1. Ba3IrO6 (space group C2/m): revTPSS (remark: doubtful: it includes the strain energy of another functional's geometry) formation energy -2.00 eV/atom